DFT results

Crystal, System, Functional, Remark, "q (E_VBM ≤ EF ≤ E_CBM, InP) [e]"
interstitial H near the Al2O3/In-terminated InP(001) interface, "0.7 Å into the amorphous Al2O3 from interface 2, the lower cation-terminated (001) face of InP against Al2O3, bonded to 1 O at charge +1, bonded to 1 In at charge -1", HSE06, one site in one model; shallow levels aren't counted; includes a wider rearrangement of the stack; its depth differs with its charge, 1